At the r2SCAN with semicore states level, a Zn atom (bonded to 4 O at 1.94 to 2.07 Å) in amorphous InGaZnO₄ with a low mass density of 5.24 g cm⁻³ (quenched, defect-free, sample ID 4) (remark: such values missed their lab check; a learned potential made the glass) shows a quadrupole coupling C_Q of ⁶⁷Zn of 20.5 MHz.